DFT results

## beta-gallium(III) oxide, Ga-site Be next to O-site C, in its lowest form at each charge
HSE06 results
remark: the pair may not be bound; not checked against measurements
ΔE^f (q = -1, E_F = E_v, hydrostatic, ΔV/V_0 = -1.5%): -18 meV
ΔE^f (q = -1, E_F = E_v, hydrostatic, ΔV/V_0 = +1.5%): 13 meV
change in defect formation energy at -2% biaxial strain in the (001) plane for charge state -1, with the Fermi level at the VBM: 322 meV
change in defect formation energy at +2% biaxial strain in the (001) plane for charge state -1, with the Fermi level at the VBM: -405 meV
strain-induced shift in formation energy for charge state q = -1 with E_F at the valence band maximum, uniaxial stress along [100], ε = -1%: 82 meV
strain-induced shift in formation energy for charge state q = -1 with E_F at the valence band maximum, uniaxial stress along [100], ε = +1%: -79 meV

## the reaction N2O* → N2* + O* on Ru(0001) precovered with 9.8 O per nm², 1.02 nm² cell
RPBE//rev-vdW-DF2 results
remark: not checked against measurements
ΔE_r (each adsorbed species calculated separately): -1.96 eV

## bare RuO2(110), reaction MeOH → OMe* + H* (dissociative adsorption), 1.18 nm² cell
RPBE//r2SCAN+rVV10 results
remark: not checked against measurements; its electronic state is in doubt; r2SCAN+rVV10's magnetism here may be an artefact
E_ads before reaction (negative = bound): -0.68 eV
E_rxn (product vs. separated reactants): -0.76 eV

## clean In₀.₅Ga₀.₅As(110) surface, Hf atom (bonded to 4 Cl, and to As of the surface) of intact adsorbed HfCl4, coverage 0.69 per nm²
r2SCAN ΔSCF on r2SCAN+rVV10 geometries results
remark: its lab check passed, but had no case like this; the alloy is an ordered stand-in; its calibration, in a metal, may not carry over; less sure, as electrons probably drifted into a level that the hole pulls down; less sure for a transition metal in a compound
binding energy E_b of the hafnium 4f7/2 level with respect to the vacuum level of the surface without adsorbates (calibrated to one measured line): 21.89 eV

## HfO₂(1̄11) (monoclinic, hydroxylated, terminal OH 2.3/nm², bridging OH 2.3/nm²), band of the symmetric Hf-O stretch of OH bonded to two Hf (mixed with the bend of OH bonded to two Hf; one mode per cell) at the reacting site after the step OH* + MeSO3H → O3SMe* + H2O, 1.3 nm² cell
PBEsol results
remark: such values missed their lab check in r2SCAN+rVV10; the product may have lower forms; less sure, as it couples to atoms that were held
harmonic vibrational wavenumber ν̃: 451 cm^-1

## Li and Nb co-doped wurtzite GaN (4.17% and 4.17% of cation sites, respectively), stress-free, one quasi-random Ga44Li2Nb2N48 cell, lowest unconstrained path found for polarization reversal in 48 formula units
r2SCAN+rVV10 results
remark: not checked against measurements
barrier height for polarization switching: 111.6 meV per formula unit

## thallium-doped Si₃Ge (P-4m2) containing 3.8×10²⁰ cm⁻³ of substitutional Tl_Ge (3.12% of that sublattice), ordered alloy, periodic array of neutral dopants, at the undoped r2SCAN lattice, no spin-orbit coupling
r²SCAN results
remark: the same calculation in HSE06 missed its lab check
calculated band gap change of the undoped host at the same hole concentration in a jellium background: 0.008 eV
hole optical mass in the jellium-doped pure host at equal carrier density: 0.324 m_e
unscreened plasma energy of the undoped host at the same hole concentration with a jellium background: 1.27 eV

## amorphous ternary oxide containing indium and zinc in a mole ratio of 5 to 1, O atom (bonded to 2 In and 2 Zn; 3.19 Å from the defect) at an O vacancy (charge 0; the missing O was bonded to 2 In and 1 Zn; nearest metals Zn at 1.7 Å, In at 2.1 Å, In at 2.5 Å, Zn at 2.7 Å and In at 3.0 Å)
HSE06 on r2SCAN geometries results
remark: such values missed their lab check; a learned potential made the glass; it may ionize in a larger cell
¹⁷O quadrupole coupling constant (C_Q): -3.35 MHz

## bare AlN(10-10), surface N atom (bonded to 3 Al, and to Ti of the adsorbate; level with the adsorbate-free surface's top heavy atom) beside the adsorbed product of the step Ti(NMe2)4 → Ti(NMe2)3* + NMe2*, coverage 1.08 per nm²
r2SCAN ΔSCF on r2SCAN+rVV10 geometries results
remark: its lab check passed, but had no case like this; the product may have lower forms
binding energy E_b of the nitrogen 1s level with respect to the vacuum level of the surface without adsorbates (calibrated to one measured line): 400.87 eV
nitrogen 1s core-electron binding energy shift (ΔCEBE) from the same level in the substrate: -0.24 eV
initial-state component of the N 1s binding energy shift with respect to the substrate line: 0.05 eV
N 1s XPS shift due to final-state effects, measured from the substrate's own peak: -0.29 eV

## amorphous ternary oxide containing indium and zinc in a mole ratio of 2 to 1, O atom (bonded to 2 In and 2 Zn; to 1 In and 3 Zn without the defect; 3.99 Å from the defect) at interstitial H (charge +1; as a hydroxyl; nearest metals In at 2.6 Å, In at 2.6 Å, In at 2.9 Å, In at 3.4 Å and In at 3.5 Å)
HSE06 on r2SCAN geometries results
remark: such values missed their lab check; a learned potential made the glass
¹⁷O quadrupole coupling constant (C_Q): 1.99 MHz

## adsorbed CH₃CH(CH₃)NCCH₂ → adsorbed CH₃C(CH₃)NCCH₂ + adsorbed H on η2-CuAl(001) with Al/Cu termination, lattice axes labelled so that b < c < a
harmonic transition-state theory on optB88-vdW//rev-vdW-DF2 results
remark: the same calculation in rev-vdW-DF2 missed its lab check on barriers
log10 k_fwd (s⁻¹) at 200 °C: 5.0
log10 k_fwd (s⁻¹) at 300 °C: 6.5
log10 k_fwd (s⁻¹) at 400 °C: 7.5
log₁₀(k_−1/s⁻¹), reverse step, per site with θ = 1 for each reacting adsorbate, T = 300 °C: 10.0
log10 of the fraction of gas-phase collisions with the surface that lead to reaction at 300 °C: 0.0

## gaseous Rh(OH)3
r2SCAN-D4//ωB97X-D3(BJ) results
singlet–triplet gap (E_T − E_S): 35.2 kJ/mol

## hydroxylated α-Al₂O₃(0001) slab bearing 15.3 bridging OH per square nanometer of surface, band of the symmetric Mo-F stretch of F bonded to Mo (one mode per cell) at the reacting site after the step O-MoF5* + H2O → O-MoF4(OH)* + HF (earlier: MoF6 binds at O-H and loses F as HF), 1.4 nm² cell
rev-vdW-DF2 results
remark: such values missed their lab check in r2SCAN+rVV10; the product may have lower forms; less sure, as it couples to atoms that were held
harmonic vibrational wavenumber ν̃: 614 cm^-1

## the aqueous oxidation of the Si-H bond of Si(GeH3)3-H (a cluster model of SiGe) by H2SO5, 3 further explicit waters, etchant at 1 mol/L, its parts already together, one-step oxidation
ωB97M-V/C-PCM//B3LYP-D4 results
remark: this method missed its lab check; the change with temperature is unreliable; B3LYP-D4 and ωB97M-V disagree, so the saddle may be misplaced; probably too high, as this functional overestimates saddles with a long O-O bond
decadic logarithm of the Eyring–Polanyi rate per bond in s⁻¹ at 80 °C with the pre-formed etchant complex at 1 mol dm⁻³: -11.6
decadic logarithm of the Eyring–Polanyi rate per bond in s⁻¹ at 130 °C with the pre-formed etchant complex at 1 mol dm⁻³: -9.8

## Hf at the Mo(110)/TiN(111) coincidence interface with Ti-terminated TiN, one solute atom per 0.98 nm², matched at 14:13 surface cells, rotated by 0.8°, TiN strained by 0.2% and -2.7%
PBEsol results
remark: not checked against measurements; an idealized interface, with no sites tried inside the TiN
energy change on moving the solute from a substitutional site in bulk Mo to the most stable segregation site: 0.14 eV

## amorphous ternary oxide containing indium and zinc in a mole ratio of 1 to 3, Zn atom (bonded to 4 O; 2.70 Å from the defect) at interstitial H (charge -1; as a hydroxyl; nearest metals Zn at 2.3 Å, Zn at 2.5 Å, Zn at 2.7 Å, In at 2.7 Å and In at 2.7 Å)
LAK on r2SCAN geometries results
remark: such values missed their lab check; a learned potential made the glass; it may ionize in a larger cell; metals trap two of the electrons, and in HSE06 such forms are almost never as stable as charge +1
zinc-67 quadrupolar coupling C_Q: 24.1 MHz

## indium phosphide (InP) in F4̄3m, bismuth on the phosphorus sublattice at the P-core 30° Shockley partial dislocation, Burgers vector 1/6⟨112⟩, line along ⟨110⟩, glide plane (111), core structure: glide set, with its core atoms paired along the line, one defect per 16.7 Å of line
HSE06 on r2SCAN geometries results
remark: the same calculation in r2SCAN missed its lab check in Si
E_b to the dislocation (q = 0, E_b > 0 attractive): 0.36 eV

## (111)-oriented CaF₂ surface, top Ca atom (originally bonded to 7 F) carrying 2 OCH3 (the surface has 2 F fewer), 1.52 nm² cell
r2SCAN+rVV10 results
Bader atomic charge of Ca: 1.68 e
net Bader charge of all ligands: -1.63 e
Ca atom outward displacement: 0.01 Å
shortest Ca–surface bond length: 2.34 Å
number of surface bonds retained by the Ca atom: 5

## Ru segregant at the N-terminated Mo(110)/WC-type TaN(0001) coincidence interface, substituting on the most compressed Mo site, one solute atom per 1.05 nm², matched at 15:14 surface cells, rotated by 0.4°, TaN strained by 1.4% and -0.7%
r²SCAN results
remark: not checked against measurements; an idealized interface, with no sites tried inside the TaN
segregation energy ΔE_seg from a bulk Mo substitutional site (negative if bound): 0.36 eV

## iridium monosilicide (IrSi) in Pnma, Ir-site Au, rich limits set by the pure elements or spontaneous vacancies, ignoring other compounds
PBEsol on r2SCAN geometries results
remark: not checked against measurements
defect formation energy of dissolved Au, Ir-rich chemical potentials, bulk Au reference: 0.99 eV
defect formation energy of dissolved Au, Si-rich chemical potentials, bulk Au reference: -0.47 eV

## amorphous ternary oxide containing indium and zinc in a mole ratio of 1 to 2, O atom (bonded to 1 In and 3 Zn at 1.91 to 2.35 Å), defect-free, quenched sample 4
r²SCAN results
remark: such values missed their lab check; a learned potential made the glass
¹⁷O quadrupole coupling constant (C_Q): 4.87 MHz
electric field gradient asymmetry parameter: 0.45

## zinc-blende GaAs in F-43m, interstitial F, charge -1
PBEsol (partly with r2SCAN force constants) + T-matrix results
remark: not checked against measurements; the defect's scattering is probably a little low; a charged defect's resonance can depend on the cell's size
minimum resonant phonon-scattering frequency, sharp or broad, from the phase shifts δ(ω): 1.2 THz

## α-cristobalite SiO₂(101) with 4.9 Q³ silanols/nm², O atom (in C4H13N2O3Si; bonded to O and C) of the adsorbed product of the step O-SiH(NMe2)2* + O3 → O-SiH(NMe2)(NMeCH2-OOOH)* (earlier: SiH(NMe2)3 binds at O-H and loses NMe2 as HNMe2), coverage 0.61 per nm²
HSE06 ΔSCF on r2SCAN+rVV10 geometries results
remark: not checked against measurements; the product may have lower forms; less sure, as electrons probably drifted into a level that the hole pulls down
O 1s binding energy shift relative to O bonded to O in gas-phase O₃: -2.68 eV

## the gas-phase dissociation SiCl2(SMe)⁺ → SiCl2 + SMe⁺ (rearranged)
ωB97M-V//ωB97X-D3(BJ) results
remark: not checked against measurements
E_diss at 0 K: 2.61 eV